DFT results

HfSiO$_{4}$ in I4$_{1}$/amd, platinum-on-hafnium substitution ($\mathrm{Pt_{Hf}}$) by r2SCAN with HSE06 band edges (remark: such peaks were too low in GaN) → emission peak if radiative (hole capture at charge -2) 2.94 eV
HfZrO$_{4}$ in Cmmm, rhodium-on-hafnium substitution ($\mathrm{Rh_{Hf}}$) by r2SCAN with HSE06 band edges (remark: such peaks were too low in GaN) → emission peak if radiative (electron capture at charge 0) 2.62 eV
InAl3As4 in P-43m, Pd on Al's site, an ordered alloy by r2SCAN with HSE06 band edges (remark: may be too deep; such peaks were too low in GaN) → emission peak if radiative (electron capture at charge 0) 1.05 eV
InAlP$_{2}$ in P-4m2, gold-on-indium substitution ($\mathrm{Au_{In}}$) by r2SCAN with HSE06 band edges (remark: such peaks were too low in GaN) → emission peak if radiative (hole capture at charge -2) 1.19 eV
Zn$_{4}$SeS$_{3}$ in P-43m, tin-on-zinc substitution ($\mathrm{Sn_{Zn}}$), atomically ordered alloy by r2SCAN with HSE06 band edges (remark: a charge may not be stable; such peaks were too low in GaN) → emission peak if radiative (hole capture at charge 0) 0.95 eV
Al$_{7}$BN$_{8}$ in Cm, phosphorus-on-nitrogen substitution ($\mathrm{P_{N}}$), ordered alloy, lattice site 2a, coordination shell B ×1, Al ×3 at avg. 1.83 Å by r2SCAN with HSE06 band edges (remark: such peaks were too low in GaN) → emission peak if radiative (electron capture at charge +2) 1.50 eV
MgZnSe$_{2}$ in P-4m2, rhenium-on-zinc substitution ($\mathrm{Re_{Zn}}$), atomically ordered alloy by r2SCAN+rVV10 with HSE06 band edges + a polaron self-interaction correction (remark: such peaks were too low in GaN) → emission peak if radiative (hole capture at charge 0) 1.63 eV
luzonite Ga$_{3}$AlAs$_{4}$ in P-43m, niobium-on-aluminum substitution ($\mathrm{Nb_{Al}}$), atomically ordered alloy by r2SCAN with HSE06 band edges (remark: such peaks were too low in GaN) → emission peak if radiative (electron capture at charge +1) 1.15 eV
zinc-blende CdTe in F-43m, germanium-on-cadmium substitution ($\mathrm{Ge_{Cd}}$) by r2SCAN+rVV10 with HSE06 band edges (remark: such peaks were too low in GaN) → emission peak if radiative (electron capture at charge +1) 0.58 eV